Computed values

At the PBEsol level, FeAgCl$_3$I (P1) shows an E$_{form}$ of -0.60 eV/atom.
According to PET-OMat-S (machine-learned potential), Mn$_2$C (I4/mcm) has an E$_{form}$ of 0.06 eV/atom.